1. 1T-tantalum disulphide, I dopant on a S site, 25% I: vdW-DF2 density of states within about 0.4 eV of the Fermi energy 0.682 states/eV per atom
2. Sc8 Se1 Si3 Te4 in R-3m, no. 166: r²SCAN density of states within about 0.4 eV of the Fermi energy 0.331 states/eV per atom
3. Ca2PtAuN in P4/mmm, C substituting for N, 1 in 8: GGA-PBEsol density of states within about 0.4 eV of the Fermi energy 0.396 states/eV per atom
4. ordered Be$_2$Hf$_{0.5}$Zr$_{0.5}$ in C2/m, no. 12: OFR2 density of states within about 0.4 eV of the Fermi energy 0.611 states/eV per atom